First-principles data

LaNi2PN (Cmcm) was studied in MACE-MPA-0 (machine-learned potential), where its volume per atom equals 14 Å³/atom.
Au2NbZr5 (P-4m2, tetragonal) was studied in r²SCAN, where its volume per atom equals 20 Å³/atom.